Simulation summary

compound	system	functional	remark	result
tetragonal perovskite O3PbTi	Hf atom occupying a Pb lattice site	DD-RSH-CAM	spin-orbit coupling matters here, and is left out; less sure for a partly filled d or f shell	(+2/+1) charge transition level above the VBM 2.67 eV; (+2/+1) charge transition level below the CBM 1.21 eV
clean Mo(110) surface	GaCl3 adsorbed on a full inhibitor layer of aniline (bound by aniline → C6H6N* + ½ H2; 2.6 per nm²), less one molecule per cell,, 1.54 nm² periodic slab model	optB88-vdW//r2SCAN+rVV10	not checked against measurements	molecular adsorption energy (negative if bound) -1.69 eV
bulk GaN (P63mc) in which germanium occupies 6.25% of the gallium positions (impurity density 2.7×10²¹ cm⁻³)	neutral dopants on a regular lattice, r2SCAN cell of the dopant-free crystal, SOC off	TASK on r2SCAN geometries	not checked against measurements	folding-corrected band slope dE/dk at the Fermi surface relative to the undoped band's 1; band-unfolding weight on the Fermi surface 88 %; contribution of germanium orbitals to the band on the Fermi surface (FS) 9.7 %; host band weight on the substitution site before doping (at the Fermi surface) 2.3 %
structurally rearranged NH2- and NH-functionalized amorphous Si3N4 with fluorine in place of 1.7 NH2 groups per square nanometer	in-plane supercell area: 1.16 nm2	r2SCAN+rVV10	one patch of a glass that a learned potential made	q_F from Bader charge analysis, averaged over added F with 1 Si in the first coordination shell -0.89 e; ⟨d(F–Si)⟩ for added F bonded to 1 Si 1.611 Å